| Crystal | Space group | Case | Theory | Remark | Result |
|---|---|---|---|---|---|
| 4H-SiC | P63mc | N on C's site next to Ti on Si's site, 4H polytype, charge 0, spin 1/2, on the hexagonal site of C and the quasi-cubic site of Si, about Cs symmetry, nucleus: Ti with 3 C at 2.01 to 2.13 Å and 1 N at 2.11 Å, part of the defect and with the most spin | PBEsol on HSE06 geometries | not checked against measurements | ⁴⁷Ti quadrupolar coupling constant -21.6 MHz |
| anatase TiO2 | I41/amd | N on O's site next to N on O's site, charge +1, spin 1/2, about Cs symmetry, nucleus: Ti with 5 O at 1.93 to 2.01 Å and 1 N at 2.05 Å, 2.05 Å from the atom with the most spin | r2SCAN on HSE06 geometries | not checked against measurements; this charge is never the stable one | ⁴⁷Ti quadrupolar coupling constant 15.0 MHz |
| HfZrO4 | Pc | Ti_Hf-La_Zr, polar orthorhombic phase, Hf and Zr in alternate (001) planes, charge 0, spin 1/2, about C1 symmetry, nucleus: Ti with 7 O at 1.82 to 2.59 Å, part of the defect, 2.59 Å from the atom with the most spin | PBEsol on HSE06 geometries | not checked against measurements; a lower, rearranged state exists | ⁴⁷Ti quadrupolar coupling constant -23.9 MHz |
| monoclinic ZrO2 | - | Ti_Zr-La_Zr, charge -2, spin 1/2, about C1 symmetry, nucleus: Ti with 7 O at 1.92 to 2.66 Å, part of the defect and with the most spin | PBEsol on HSE06 geometries | not checked against measurements | ⁴⁷Ti quadrupolar coupling constant -48.5 MHz |
| HfO2 | Pca2_1 | Ti_Hf-Al_Hf, charge 0, spin 1/2, about C1 symmetry, nucleus: Ti with 7 O at 1.84 to 2.70 Å, part of the defect, 2.7 Å from the atom with the most spin | PBEsol on HSE06 geometries | not checked against measurements; a lower, rearranged state exists; the electron may be partly the host's own | ⁴⁷Ti quadrupolar coupling constant 43.4 MHz |
| tetragonal SrTiO3 | I4/mcm | Tc on Ti's site, charge +2, spin 1/2, about C1 symmetry, nucleus: Ti with 6 O at 1.89 to 2.01 Å, 3.94 Å from the atom with the most spin | r2SCAN on HSE06 geometries | not checked against measurements; some of the distortion may be the host's own | ⁴⁷Ti quadrupolar coupling constant 11.5 MHz |
| HfSiO4 | I4_1/amd | V_Si-Ti_Hf, charge -1, spin 1/2, about C2v symmetry, nucleus: Ti with 6 O at 1.75 to 2.37 Å, part of the defect, 3.43 Å from the atom with the most spin | HSE06 | not checked against measurements | ⁴⁷Ti quadrupolar coupling constant -21.8 MHz; quadrupole asymmetry parameter 0.41 |